Calculated properties

crystal; symmetry; system; method; remark; result
clean Au(111) single-crystal surface; -; ordered monolayer of the phosphonic acid C11H23O3P (R-PO(OH)2 → RPO3H* + ½ H2, R = undec-10-enyl), packing density 3.92 molecules/nm², 2 per supercell; rev-vdW-DF2; "this kind of calculation missed its lab check; without the herringbone reconstruction"; ML thickness (top atom of uncoated substrate to top atom of film, leaving out H) 13.2 Å
α-cristobalite SiO2(101) with 4.9 single silanols per nm²; -; band of the torsion of OH bonded to Hf (one mode per cell) at the reacting site before the step Hf-O-H* + Zr(NMe2)4 → Hf-O-Zr(NMe2)3* + HNMe2 (earlier: HfCl4 binds at O-H and loses Cl as HCl, then H2O replaces the grafted group's Cl with OH, releasing HCl (three times)), 1.6 nm² cell; GGA-PBEsol; "such values missed their lab check in r2SCAN+rVV10; less sure, as it couples to atoms that were held"; harmonic frequency 419 cm-1
Si(CH3)F2–OSiH3 + HF·H3O⁺ (aqueous Si–O cleavage, low-k OSG cluster model); -; associative reaction path, 1 M etchant as a preformed complex, 3 added explicit waters; r2SCAN-D4/SMD//B3LYP-D4; this method missed its lab check; "free energy of activation ΔG_act (25 °C, max. rise from reactants or any prior minimum) 63.9 kJ mol⁻¹; log10 k (Eyring, per bond, k in s⁻¹, 25 °C, 1 M preassociated etchant) 1.6"
the aqueous cleavage of the Si-O bond of Si(OSiH3)(OH)2-OSiH3 (a cluster model of SiO2) by F⁻; -; 6 further explicit waters, etchant at 1 mol/L, associative path; ωB97M-V/SMD//B3LYP-D4; this method missed its lab check; "Gibbs energy change ΔG for forming the prereaction complex from the separated reactants at 25 °C 6.8 kJ mol⁻¹; Gibbs free energy of the first transition state (Si-F bond formation) relative to the separated reactants at 25 °C 24.7 kJ mol⁻¹; relative Gibbs energy of the intermediate adduct (25 °C, separated reactants taken as zero) 14.2 kJ mol⁻¹; Gibbs energy at 25 °C of the second transition state, where the silicon–oxygen bond breaks, referenced to infinitely separated reactants 58.9 kJ mol⁻¹; relative free energy of the product complex (PC) at 25 °C, with the sum of the isolated reactants set to zero 19.5 kJ mol⁻¹"
reaction NiO(tmeda)* → Ni(tmeda)* + O* on Ni(111); -; tmeda: tetramethylethylenediamine; RPBE//rev-vdW-DF2; the saddle has no imaginary mode on a rigid slab; activation energy from the adsorbed reactant 0.02 eV
3C polytype of SiC (F-43m) with cadmium substituting for 3.12% of the silicon at a dopant density of 1.5×10²¹ cm⁻³; -; non-SOC calculation, ordered array of neutral impurities, host at its undoped r2SCAN lattice constants; r²SCAN; "not checked against measurements; the valence band edge is ill-defined"; "calculated center of gravity of the majority-spin in-gap impurity band relative to the valence-band maximum 0.14 eV; calculated in-gap impurity band minimum above the VBM (majority spin) 0.03 eV; calculated top of the majority-spin in-gap impurity band relative to the VBM 0.26 eV; in-gap impurity band filling (majority spin) 100 %; degree of localisation on Cd of the majority-spin impurity band in the gap 14 %; total projected weight on Cd's neighbors of the in-gap impurity states in the majority spin channel 33 %"
lone chromium adatom on monolayer WSe2; -; -; GGA-PBEsol; "the same calculation in r2SCAN+rVV10 missed its lab check on barriers; a closer site of lower spin may have been missed"; lowest hopping diffusion barrier 0.228 eV
rutile germanium dioxide; -; substitutional Zn impurity at the Ge site, charge +1, spin 3/2, about C2h symmetry, nucleus: O with 3 Ge at 1.88 to 1.90 Å, 4.8 Å from the atom with the most spin, mean of 2 alike; DD-PBE0 on HSE06 geometries; -; "¹⁷O isotropic hyperfine coupling constant -0.86 MHz; electron–nuclear dipolar coupling constant T for ¹⁷O (A∥ = A_iso + 2T) -1.76 MHz; eQV_zz/h at the ¹⁷O nucleus 8.13 MHz; spin density integrated over the atom's Voronoi cell 0.028 electrons"
amorphous SiO2 between Mo(110) electrodes with 1.8 more O per nm²; -; "O atom (bonded to 2 Mo at 1.97 to 2.08 Å and 1 La at 2.21 Å; bonded to the added La; 1.3 Å outside the electrode's outer plane) at La on Mo's site (1.6 Å into the amorphous SiO2 from the electrode's outer plane) in a stack"; LAK ΔSCF on r2SCAN geometries; "atoms' shifts narrowly missed their lab check; one small model of the interface; the stack has a lower, rebuilt form; includes a wider rearrangement of the stack; atoms move off their sites; the shift's zero is unsure by a few tenths of an eV"; O 1s BE shift (reference: mean peak position in defect-free amorphous SiO2, 3–5.5 Å from the metal) -2.51 eV
Pt diffusion along the Σ5(310)[001] STGB in fcc Rh; -; -; RPBE; the same calculation in r2SCAN missed its lab check; "energy of substitutional Pt relative to the lowest-energy Pt configuration there 0.00 eV; relative stability of the Pt_Rh–V_Rh pair (energy above the most stable Pt state there) 1.11 eV; interstitial or interstitialcy Pt defect energy, with the most stable Pt state there as zero 0.99 eV"
Mo(110), with half a layer of O in threefold hollows (2×1), then modified (added F: 7.2 per nm²); -; recoil ejection of MoO from the surface, kick along the outward normal to the group MoO as a whole with ligands that it shared with its neighbours, which has 10 Mo-Mo, 1 Mo-F, 1 Mo-O and 2 O-Mo bonds to the surface and whose Mo lies 1.42 Å below the highest atom, 1.12 nm² cell at 0 K; r2SCAN+rVV10 on r2SCAN geometries; the same calculation in r2SCAN missed its lab check on differences between elements' cohesive energies; unrelaxed binding energy of MoO (cost of removal as a neutral unit, all atoms fixed) 11.29 eV
Si(100)-2×1 with the dangling bond of every dimer atom saturated by one H; -; etch step (*Si)2(*SiH)Si• + Br2(g) → (*Si)2(*SiH)SiBr + Br(g) (the dangling bond taking Br from Br2), 1.18 nm² supercell; HSE06-D3(BJ)//r2SCAN+rVV10; "not checked against measurements; its electronic state is in doubt; without the halogen atom's spin-orbit coupling"; final-state energy relative to the separated reactants (products still adsorbed) -2.01 eV
α-alumina; R-3c; interstitial Ni atom, charge +3, spin 1/2, about Ci symmetry, nucleus: O with 1 Ni at 1.85 Å and 4 Al at 1.91 to 2.17 Å, 1.85 Å from the atom with the most spin, mean of 2 alike; DD-PBE0 on HSE06 geometries; -; "¹⁷O isotropic hyperfine coupling constant -10.7 MHz; electron–nuclear dipolar coupling constant T for ¹⁷O (A∥ = A_iso + 2T) -0.44 MHz; eQV_zz/h at the ¹⁷O nucleus -4.66 MHz; spin density integrated over the atom's Voronoi cell -0.010 electrons"
Ru/Si-terminated CsCl-type RuSi(110) precovered with 14.4 Si per nm², with RuF5 adsorbed; -; 0.97 nm² surface supercell; rev-vdW-DF2; "this method missed its lab check on clean surfaces; an adsorbed state may be short-lived; it may split as it lands"; surface binding energy of the adsorbate, Eb (negative if bound) -5.27 eV
H-elimination step cyclo[C(CH2O)CHCHCHCH]* → cyclo[C(CHO)CHCHCHCH]* + H* on an Pt(111) slab; -; -; harmonic transition-state theory on r2SCAN+rVV10//rev-vdW-DF2; the same calculation in rev-vdW-DF2 missed its lab check on barriers; "log10(kf/s⁻¹) at 200 °C 10.9; log10(kf/s⁻¹) at 300 °C 11.3; log10(kf/s⁻¹) at 400 °C 11.6; log10 of the backward rate constant in site⁻¹ s⁻¹ at 300 °C and unit coverages 4.4"
O dangling bond (backed by one Al) with added H near the interface of amorphous Al2O3 on monolayer WSe2; -; 1.0 Å from interface 2 on the amorphous Al2O3 side; HSE06+D3(BJ); "one site in one model; a nearby site is lower; a lower state of another sort isn't counted; includes a wider rearrangement of the stack; the defect moves or rebonds away from this site; a lower structure may be missing; not checked against measurements"; "binding energy (positive if bound) relative to interstitial H 4.8 Å into the amorphous Al2O3 (Fermi level at the VBM of monolayer WSe2) 1.81 eV; binding energy (positive if bound) relative to interstitial H 4.8 Å into the amorphous Al2O3 (Fermi level at mid-gap of monolayer WSe2) 1.81 eV; binding energy (positive if bound) relative to interstitial H 4.8 Å into the amorphous Al2O3 (Fermi level at the CBM of monolayer WSe2) 1.37 eV"
zircon (ZrSiO4); -; interstitial H atom complexed with a substitutional Al impurity at the Si site, charge -1, spin 1/2, about C1 symmetry, nucleus: O with 1 Si at 1.60 Å and 2 Zr at 2.19 to 2.20 Å, 2.19 Å from the atom with the most spin; HSE; this charge is never the stable one; "¹⁷O isotropic hyperfine coupling constant 5.51 MHz; electron–nuclear dipolar coupling constant T for ¹⁷O (A∥ = A_iso + 2T) -2.10 MHz; spin density integrated over the atom's Voronoi cell 0.046 electrons; s-orbital spin population in the atom's PAW sphere -0.001 electrons; site-projected net spin of p character (PAW sphere) 0.003 electrons"
monoclinic zirconia; -; substitutional Ga impurity at the Zr site complexed with a substitutional Cl impurity at the O site, charge +1, spin 1/2, on the O site with 3 Zr at a mean 2.09 Å, about C1 symmetry, nucleus: O with 1 Ga at 1.89 Å and 2 Zr at 2.10 to 2.13 Å, 2.72 Å from the atom with the most spin; r2SCAN on HSE06 geometries; "this charge is never the stable one; in a test radical the isotropic part was over 25% off the all-electron value"; "¹⁷O isotropic hyperfine coupling constant -4.71 MHz; electron–nuclear dipolar coupling constant T for ¹⁷O (A∥ = A_iso + 2T) -4.63 MHz"
homogeneous gas reaction in which Sn(C2H5)Cl3 and Zn(C2H5)2 swap ligands to yield Sn(C2H5)2Cl2 and Zn(C2H5)Cl; -; -; r2SCAN-D4//ωB97X-D3(BJ); not checked against measurements; enthalpy barrier at 298 K with respect to the free reactants on the singlet potential energy surface 11.0 kJ mol⁻¹
reaction Ni(iPr-dad)2(g) + 1/3 Si3H8(g) → NiSi(s) + 2 iPr-dad(g) + 4/3 H2(g); -; iPr-dad: 1,4-diisopropyl-1,4-diazabutadiene; rev-vdW-DF2; this method missed its lab check, putting depositions too far uphill; "electronic energy of reaction -0.43 eV; reaction free energy at 200 °C with each gas at 1 bar -2.06 eV; reaction free energy at 300 °C with each gas at 1 bar -2.37 eV; reaction free energy at 400 °C with each gas at 1 bar -2.68 eV"
monoclinic hafnium oxide; -; substitutional Mg impurity at the Hf site, q = +1, 1 unpaired spin, defect density 1e20 cm⁻³, RTA at 300 K without phonon-carrier scattering; r2SCAN + T-matrix and Boltzmann transport; "this method missed its lab check on dopants that give free carriers; the defect's scattering is probably a little low; leaves out scattering by the defect's spin or reorientation; the host's anharmonic force constants fit less well than usual; rough, as a distortion around the defect is nearly unstable"; "frequency at which the cumulative κL reaches 50% of its total 2.2 THz; phonon MFP at 50% thermal conductivity accumulation 19 nm"
amorphous In-Ga-Zn-O (In:Ga:Zn = 3:1:2); -; O atom (neighbours Zn at 1.96 Å (which has 5 O), In at 2.10 Å (6 O), In at 2.22 Å (6 O)), melt-quench model no. 6, without defects, 1 eV smearing, energy calibration from the experimental ZnO peak position; LAK with a full core hole on r2SCAN geometries; "not checked against measurements; a learned potential made the glass"; "O K-edge XANES peak height (absolute cross section, peak 1 of 4) 0.82 Mb; absolute height of the 2nd of 4 peaks in the oxygen K-edge absorption spectrum 0.85 Mb; maximum cross-section of the 3rd of 4 peaks in the O K-edge absorption spectrum 0.56 Mb; cross section at the 4th of 4 maxima in the O K-edge XANES 0.69 Mb"
F-decorated V_O near the interface of HfO2/SiO2/Si(001), model 2; -; 0.0 Å into the silicon from its upper (001) interface with SiO2 (interface 1); HSE; "one site in one model; this method missed its lab check"; Fermi-contact term A_iso for Si-29, atom of highest spin density, q = 0 -315.0 MHz
wurtzite aluminum nitride; P63mc; substitutional Si impurity at the Al site complexed with a substitutional O impurity at the N site, charge 0, Cs symmetry, local vibrational mode: the 2nd highest of 2, mostly of atoms other than the defect's O and Si, in a phonon gap; RPBE at r2SCAN's lattice; its lab check passed, but had no case like this; harmonic vibrational frequency 590 cm-1